Calculated properties

Crystal, Space group, System, Theory, Result
Mg2Cd3Te5, I-4m2, -, r2SCAN, a-axis length 4.622 Å; unit-cell edge length c 32.45 Å; mass density 4.905 g/cc; average nearest-neighbor distance 2.815 Å
cubic MgZrIrNi, F-43m, -, r2SCAN, DOS within ~0.2 eV of E_F 0.589 states/eV per atom; mean Fermi velocity ⟨v_F⟩ 4.984 10⁵ m/s
CaAg2SiSe4, I222, -, optB86b-vdW, calculated bandgap 0.00 eV
SrMg2AsP, P-3m1, 2 + 2 superlattice, PET-MAD-S 1.6 (machine-learned potential), compression modulus 50 GPa